Computed values

r²SCAN predicts that CsRb3Zn2H8 (#164) has an effective hole mass parallel to the ab plane of 4.4 m0 and a hole mass parallel to the c-axis of 2.6 m0. r²SCAN gives calcium zirconium sulfide (#62) a hole mass parallel to the c-axis of 0.79 m0, a hole mass along the a-axis of 0.96 m0 and a hole mass along the b-axis of 1.3 m0. r²SCAN gives sodium cyanide phase III a hole mass parallel to the c-axis of 2.1 m0, a hole mass along the b-axis of 2.4 m0 and a hole mass along the a-axis of 10 m0. r²SCAN gives Sr2P4O12·6H2O (#2) a hole effective mass along a direction 14° from [1−10] of 6.5 m0, a valence-band hole effective mass at an angle of 5° to c of 9.9 m0 and a hole effective mass along a direction 22° from [110] of 29 m0. r2SCAN+rVV10 predicts that K3NaTe4 (Immm) has a hole mass along the b-axis of 0.76 m0, a hole mass along the a-axis of 0.83 m0 and a hole mass parallel to the c-axis of 3.0 m0. r²SCAN gives cesium monosilicide (#142) an effective hole mass parallel to the ab plane of 1.9 m0 and a hole mass parallel to the c-axis of 3.4 m0. r2SCAN+U gives CsFeCr2O8 (P-3) an effective hole mass parallel to the ab plane of 5.3 m0 and a hole mass parallel to the c-axis of 11 m0. r2SCAN+rVV10 predicts that NaBaInSe3 (#63) has a hole mass along the a-axis of 0.56 m0, a hole mass along the b-axis of 2.0 m0 and a hole mass parallel to the c-axis of 4.2 m0. r2SCAN+rVV10 predicts that Ba2CeAg2Se5 (#12) has a hole mass along the b-axis of 0.49 m0, an effective mass of holes at 9° to the a-axis of 1.4 m0 and an effective mass of holes at 9° to the ab-plane normal of 4.5 m0. r2SCAN+rVV10 predicts that Cs2NbI2Cl4 (#139) has an effective hole mass parallel to the ab plane of 1.6 m0 and a hole mass parallel to the c-axis of 1.5 m0. r2SCAN+rVV10 gives TlGa2I3 (#139) an effective hole mass parallel to the ab plane of 0.31 m0 and a hole mass parallel to the c-axis of 0.30 m0. r²SCAN predicts that Cs3KTe2O8 (#164) has an effective hole mass parallel to the ab plane of 19 m0 and a hole mass parallel to the c-axis of 7.7 m0. r2SCAN+rVV10 predicts that platinum disulphide (#166) has an effective hole mass parallel to the ab plane of 1.2 m0 and a hole mass parallel to the c-axis of 3.8 m0. r2SCAN+rVV10 gives Na6MoAs4 (#186) an effective hole mass parallel to the ab plane of 2.1 m0 and a hole mass parallel to the c-axis of 1.2 m0. r²SCAN gives SrAg(CO3)2 (#15) an effective mass of holes at 6° to the ab-plane normal of 1.5 m0, a hole mass along the b-axis of 3.1 m0 and an effective mass of holes at 6° to the a-axis of 26 m0. r²SCAN gives KGdP2O7 (C2) a hole effective mass along a direction 24° from [101] of 6.3 m0, a hole effective mass along [10−1] of 8.0 m0 and a hole mass along the b-axis of 13 m0. r2SCAN+rVV10 predicts that Cs4RhO4 (#87) has an effective hole mass parallel to the ab plane of 15 m0. r2SCAN+U+rVV10 predicts that Ni(SO4)2 (#12) has a valence-band hole effective mass at an angle of 2° to c of 3.9 m0, a hole eff. mass (2° from bc-plane normal) of 16 m0 and a hole mass along the b-axis of 27 m0. r2SCAN+rVV10 predicts that Na2BiAsSe4 (#10) has a hole mass along the b-axis of 0.58 m0, an effective mass of holes at 7° to the a-axis of 1.3 m0 and an effective mass of holes at 7° to the ab-plane normal of 3.7 m0. r²SCAN gives trilithium tantalate (#13) a valence-band hole effective mass at an angle of 17° to c of 2.5 m0, a hole mass along the b-axis of 5.9 m0 and a hole eff. mass (17° from bc-plane normal) of 8.9 m0. r2SCAN+rVV10 gives Rb2HoBiSe4 (#10) a hole mass along the a-axis of 0.37 m0, a hole mass along the b-axis of 2.0 m0 and a hole effective mass perpendicular to the ab plane of 5.2 m0. r²SCAN gives Cu2NiPS4 (I-4) an effective hole mass parallel to the ab plane of 0.73 m0 and a hole mass parallel to the c-axis of 0.79 m0. r2SCAN+rVV10 gives C24H24N2O2 (#2) an effective mass of holes at 6° to the a-axis of 1.4 m0 and an effective mass of holes at 2° to the b-axis of 9.2 m0. r²SCAN gives Na3Sc3HfO8 (R-3m) an effective hole mass parallel to the ab plane of 3.0 m0 and a hole mass parallel to the c-axis of 4.3 m0.